Ga2BaP2O7 (No. 155), lattice fixed to that of BaGa2B2O7
functional: N12
remark: doubtful: a control may not isolate what it is meant to, or may not be quite as described
hole conductivity effective mass (directional harmonic mean): 1.955 m0

BiSF (P63mc)
functional: TASK
hole conductivity effective mass (directional harmonic mean): 0.753 m0